formula & system & functional & remark & result \\
\hline
V_O defect in amorphous In-La oxide, In/La = 5/1 & Fermi energy at E_C, chemical potential set by ½O2 & HISS & a learned potential made the glass; not checked against measurements & standard deviation of the defect formation energy across sites (q = +2) 0.56 eV \\
O at an interstitial site in amorphous In-Ga-Zn oxide (In:Ga:Zn = 2:1:1 at. ratio) & Fermi energy at E_C, chemical potential set by ½O2 & DFT-r2SCAN & a learned potential made the glass; not checked against measurements, and a related check on crystals missed & standard deviation of the defect formation energy across sites (q = -2) 0.35 eV \\
F on O's site in amorphous In-Ga-Zn oxide (In:Ga:Zn = 1:3:6) & Fermi level at the conduction band minimum, against ½F2 and ½O2 & HSE06 (relaxed in HSE06) & a learned potential made the glass; not checked against measurements & standard deviation of the defect formation energy across sites (q = +1) 0.29 eV \\
an O vacancy holding one H in amorphous Sn-Zn oxide (Sn:Zn = 1:2) & Fermi level at the conduction band minimum, against ½O2 and ½H2 & HISS & a learned potential made the glass; not checked against measurements & standard deviation of the defect formation energy across sites (q = +1) 0.28 eV \\
substitutional fluorine impurity (F_O) in an amorphous oxide of Ga and Zn in the atomic ratio 5:1 & E_F at the CBM, chemical potentials referenced to ½F2 and ½O2 & HISS & a learned potential made the glass; not checked against measurements & standard deviation of the defect formation energy across sites (q = +1) 0.41 eV; standard deviation of the defect formation energy across sites (q = -1) 0.42 eV \\
interstitial H in amorphous In-Mg-Zn oxide (In:Mg:Zn = 3:1:2) & Fermi level at the conduction band minimum, against ½H2 & HISS & a learned potential made the glass; not checked against measurements; some of its traps are shallow in r2SCAN, and may ionise in a larger cell & standard deviation of the defect formation energy across sites (q = -1) 0.42 eV \\
O vacancy holding one H in amorphous In-W oxide (In:W = 14:1) & E_F at the CBM, chemical potentials referenced to ½O2 and ½H2 & DFT-r2SCAN & a learned potential made the glass; not checked against measurements; single trapped electrons weren't searched, and may be lower in hybrids & standard deviation of the defect formation energy across sites (q = +1) 0.34 eV \\
H interstitial in amorphous In-Mg-O (In:Mg = 5:1) & Fermi energy at E_C, chemical potential set by ½H2 & DFT-HSE06 & a learned potential made the glass; not checked against measurements & standard deviation of the defect formation energy across sites (q = +1) 0.21 eV; std. dev. of ΔE_f among defect sites (charge state -1, only hydride sites kept at -1) 0.31 eV \\
O vacancy in amorphous Ga–Sn–Zn–O with a cation ratio Ga:Sn:Zn of 1:2:4 & Fermi energy at E_C, chemical potential set by ½O2 & HSE06 (relaxed in HSE06) & a learned potential made the glass; not checked against measurements; some of its traps are shallow in r2SCAN, and may ionise in a larger cell & standard deviation of the defect formation energy across sites (q = 0) 0.64 eV \\